{"compound": "gaseous Se(OSiMe3)2", "method": "PBE0-D3(BJ)", "dipole moment μ [D]": 0.58, "HOMO eigenvalue [eV]": -5.97, "calculated HOMO-LUMO separation [eV]": 5.27, "E_ZPVE [kJ mol⁻¹]": 605.7, "standard molar entropy S°_m(298 K) [J/(mol K)]": 585, "harmonic wavenumber of the strongest infrared band [cm-1]": 863}
{"compound": "gaseous TiCl3(SMe2)", "system": "name: trichloro(dimethyl sulfide)titanium", "method": "ωB97M-V//ωB97X-D3(BJ)", "remark": "not checked against measurements", "adiabatic electron affinity [eV]": 1.76}
{"compound": "amorphous In-Ga-Zn oxide (In:Ga:Zn = 10:1:1)", "system": "In atom (neighbours O at 2.06, 2.06, 2.06, 2.10 and 2.40 Å; nearest metal In at 3.17 Å; 2.39 Å from the defect) at an O vacancy (charge +2; the missing O was bonded to 3 In; nearest metals In at 1.7 Å, In at 2.3 Å, In at 2.4 Å, In at 3.1 Å and In at 3.3 Å)", "method": "LAK on r2SCAN geometries", "remark": "such values missed their lab check, which had only other elements; a learned potential made the glass; includes a lasting rearrangement of the glass", "QCC C_Q for In-115 [MHz]": -132, "asymmetry parameter η of the electric field gradient tensor": 0.65}
{"compound": "gas-phase reaction Ir(dmap)3 → Ir(dmap)2 + dmap", "system": "dmap: 1-dimethylamino-2-propoxo", "method": "a collision-limit estimate on ωB97M(2)//PBE0-D3(BJ)", "remark": "not checked against measurements; the functionals disagree widely", "log10(k∞,max/s⁻¹) at 200 °C": -4.3, "log10(k∞,max/s⁻¹) at 300 °C": 0.4, "log10(k∞,max/s⁻¹) at 400 °C": 3.7}